DFT results

compound, symmetry, system, theory, remark, result, lab value
MgPt2In, "I4/mmm, #139", -, AM05+SOC, doubtful: it includes the strain energy of another functional's geometry, formation energy -0.61 eV per atom, -
Cd3ZnS2Te2, R3m, -, PBEsol, -, mean atomic volume 27.6 A^3/atom, -
YSF, "Pnma, #62", -1% biaxial strain in the (001) plane, r²SCAN+D3(BJ), without LO-TO splitting, top zone-centre optical mode 476 cm^-1, -
K2S2O5, P21/m, -, PBEsol, -, formation energy -1.66 eV per atom, formation enthalpy -370.2 kcal/mol
CaNiCu4, P-6m2, -, r2SCAN, -, mean atomic volume 14.3 A^3/atom, -
Pb4STe3, "C2/m, #12", -0.75% uniaxial strain along [010], r2SCAN, doubtful, ε∞ (isotropic average) 20.37; static refractive index n(0) averaged over directions 4.513, -
K2PtS2, "Immm, #71", +3% biaxial strain in the (010) plane, r2SCAN, without LO-TO splitting, top zone-centre optical mode 344 cm^-1, -
Gd2Co2Si5Ge, Amm2, -, PBEsol, -, total magnetic moment per atom 1.37 Bohr magnetons per atom, -
Ta3W5, "I-4m2, #119", -, rev-vdW-DF2, -, DOS within ~0.2 eV of EF 0.437 states/eV per atom, -
Be2AsP7, "P1, #1", -, TM, -, mean atomic volume 17.0 A^3/atom, -
NaYS2, "I4_1/amd, #141", -, r2SCAN, -, static εr 15.0, -
Pb3Te4, R-3m, -, r²SCAN+SOC, doubtful: it includes the strain energy of another functional's geometry, formation energy -0.24 eV per atom, -
NbIr2Ga, "I4/mmm, #139", -, MACE-MPA-0 (machine-learned potential), -, bulk modulus 246 GPa, -
NbRu2Al, "Fm-3m, #225", -, rev-vdW-DF2, -, DOS within ~0.2 eV of EF 0.074 states/eV per atom, -
HgZnTe2, "I-42d, #122", -, HISS, -, mean atomic volume 31.3 A^3/atom, -
Sc2SnSb, "R-3m, #166", -, SevenNet-0 (machine-learned potential), doubtful: it relaxed to a cell whose proportions differ from the given one's by over 8%, modulus of rigidity (Hill average) 12.89 GPa; polycrystalline Young's modulus (Hill) 36.16 GPa; elastic stiffness c11 68.28 GPa; elastic stiffness c12 48.36 GPa; elastic stiffness c13 62.21 GPa; elastic stiffness c33 102.8 GPa, -
SrCaAuSb, "F-43m, #216", +1.5% uniaxial strain along [100], r2SCAN, -, calculated energy gap 0.66 eV, -
RbCsCd2As2, P-3m1, -, optB88-vdW, doubtful: it includes the strain energy of another functional's geometry, formation energy -0.46 eV per atom, -
Ag2In2SSe3, "C2, #5", -, r2SCAN, -, formation energy -0.55 eV per atom, -
Cu2In2SeSTe2, "C2, #5", -, HSE06, -, formation energy -0.49 eV per atom, -
CaLaZn2As2, "P-3m1, #164", -, r2SCAN, "doubtful: the average over energy may be far from the value at the Fermi level itself, and can even change the other way", DOS within ~0.2 eV of EF 0.497 states/eV per atom, -
KNbS3, "R-3, #148", -, PBEsol+DMFT, -, calculated energy gap 1.56 eV, -
CdZn3S3Se, Pmm2, -, PBEsol+D3(BJ)-ATM, -, static εr 9.4, -
W2Se3Te, "P3m1, #156", -, rVV10, -, mean atomic volume 22.6 A^3/atom, -
Y3CuZn2Al3, "P-62m, #189", -, PBEsol, -, bulk modulus 84 GPa, -
PbHg5S2Te4, "P3m1, #156", on the lattice of CdHg5S2Te4, HSE06, -, calculated direct band gap 0.301 eV, -
NaScCdCl6, "P3, #143", -, BLYP, -, average electron effective mass 2.36 m_e, -
CdSiN2, I-42d, -1.2% biaxial strain in the (001) plane, HSE06, -, mean atomic volume 11.6 A^3/atom, -
VGaF6, R-3, +2.25% biaxial strain in the (0001) plane, HSE12s, -, calculated energy gap 4.95 eV, -
MgHgZn2Se4, "P-4m2, #115", -1.5% biaxial strain in the (001) plane, PBEsol, -, lowest zone-centre optic mode frequency (negative when imaginary) 26.92 cm^-1, -
BaCrF6, "R-3m, #166", +0.5% biaxial strain in the (0001) plane, MACE-MPA-0 (machine-learned potential), -, lowest zone-centre optic mode frequency (negative when imaginary) 46.29 cm^-1, -
Mo3Cu, "Pm-3n, #223", -, PET-OMat-S (machine-learned potential), without LO-TO splitting, top zone-centre optical mode 260 cm^-1, -